Simulation summary

Formula & System & Method & Remark & Result \\
\hline
amorphous Al$_2$O$_3$ surface with an OH density of 7.2 nm⁻² & reaction O-H* + SiMe3(NMe2) → O-SiMe3* + HNMe2 (SiMe3(NMe2) = (dimethylamino)trimethylsilane), 1.11 nm² supercell & r²SCAN+rVV10 & one patch of a glass that a learned potential made; the saddle may be that of another motion; the slab has a lower form & H–N separation at the saddle point for the bond that forms 1.04 Å; Si–O separation at the saddle point for the bond that forms 2.71 Å; d$_{TS}$(O–H) of the bond cleaved in the reaction 1.99 Å; d$_{TS}$(Si–N) of the bond cleaved in the reaction 1.88 Å; TS imaginary frequency (lower bound) 66 1/cm; zero-point correction to the TS energy referenced to the separated reactants 0.15 eV \\
aqueous-phase hydrolysis of the Si-O linkage by H$_3$O⁺ in the Si(OH)$_2$F-OSiH$_3$ cluster representing SiO$_2$ & no further explicit waters, etchant at 1 mol/L, associative path & LC-ωPBE-D3(BJ)/SMD//B3LYP-D4 & this method missed its lab check; the change with temperature is unreliable; with so few waters the separated reactants lie too high, so the etchant seems too reactive & base-10 logarithm of the per-bond Eyring rate in s⁻¹ at 80 °C and an etchant concentration of 1 mol L⁻¹ -0.7; base-10 logarithm of the per-bond Eyring rate in s⁻¹ at 160 °C and an etchant concentration of 1 mol L⁻¹ 0.6 \\
zinc-blende boron nitride & carbon at the boron position, lowest formation energy configuration for each q & DD-r²SCAN & not checked against measurements & relaxation volume (charge state -1, electron reservoir at the VBM) 3.5 Å3; relaxation volume at charge -1, Fermi level at the bottom of the conduction band 2.9 Å3; minimum dE_f/dε over defect orientations for biaxial tensile strain in the (001) plane, q = -1, E$_F$ at the VBM -173 meV/%; max. slope of formation energy vs. (001) biaxial tensile strain across orientational variants of the defect, q = -1, E$_F$ = VBM -79 meV/%; strain derivative of the defect formation energy for uniaxial stress along [110] (tensile strain positive), charge state -1, E$_F$ at the VBM, minimum over defect orientations -135 meV/%; formation energy change per unit tensile strain under [110] uniaxial stress, highest value over orientations, q = -1, E$_F$ at the valence band maximum 34 meV/% \\
thermal ALD of IrAl on Al/Ir-terminated IrAl(110) from Ir(acac)(CO)2, then Al(CH3)3 & doses: 10 Pa for 2 s then 100 Pa for 10 s, with 5 s purges, acac: acetylacetonate & a mean-field microkinetic model on optB88-vdW//rev-vdW-DF2 (worse than guessing on published processes) & this model missed its lab check; growth from the precursor alone may be false; the model has no sink for the precursor's carbon, so any that stays limits growth; no growth of IrAl, with solid C favoured; that may be false, as this functional puts deposition too far uphill; the co-reactant alone keeps depositing its own metal & net areal density of Al atoms added per cycle at 400 °C 0.66 atoms/nm²; net areal density of Ir atoms added per cycle at 400 °C 0.00 atoms/nm² \\